Calculated properties

Task: estimate the HSE result for interstitial Nb in diamond cubic Si in Fd-3m (in its lowest form at each charge).
Answer: change in defect formation energy at -1.5% volumetric strain under hydrostatic deformation, charge state -1, Fermi level at the VBM 43 meV, change in defect formation energy at +1.5% volumetric strain under hydrostatic deformation, charge state -1, Fermi level at the VBM -40 meV, strain-induced change in formation energy of the defect in charge state -1 with the Fermi level at the valence band maximum, most favourable orientation, (001) biaxial strain of -2% -22 meV, formation enthalpy change of the defect in charge state -1 with uniaxial loading along [110] to -1% strain, preferred orientation, Fermi energy at the valence-band edge -62 meV and formation enthalpy change of the defect in charge state -1 with uniaxial loading along [110] to +1% strain, preferred orientation, Fermi energy at the valence-band edge -60 meV

Task: estimate the HSE06 on r²SCAN+rVV10 geometries result for polar orthorhombic (Pca21) HfO2 with Ca on 3.12% of the cation sites and compensating vacancies on 1.56% of the O sites ((001) film at -3% biaxial strain, one quasi-random Hf31CaO63 cell, uniform polarization reversal with the polar and spacer layers swapping roles).
Answer: calculated energy band gap (at the transition state) 5.5 eV

Q: What does r²SCAN give for Zn on Ga's site next to interstitial H in zinc-blende GaP in F-43m (charge 0, C3v symmetry, local vibrational mode: the highest of 4, mainly a stretch of P-H)?
A: The H→D isotope shift of the defect's harmonic vibrational frequency is -693.8 cm⁻¹ and the H/D wavenumber ratio in the harmonic approximation on deuteration of the defect is 1.396.

Task: estimate the r²SCAN + Boltzmann transport with a constant mean free path result for fcc rhodium (r²SCAN geometry) (remark: not checked against measurements).
Answer: transverse Lorentz-force magnetoresistance Δρ/ρ (mean over three axes, B × MFP = 100 T nm) 0.71 %, transverse Lorentz-force magnetoresistance Δρ/ρ (mean over three axes, B × MFP = 1000 T nm) 20 %, longitudinal orbital MR (three-axis average, field × mean free path = 100 T nm) 0.43 % and longitudinal orbital MR (three-axis average, field × mean free path = 1000 T nm) 9.5 %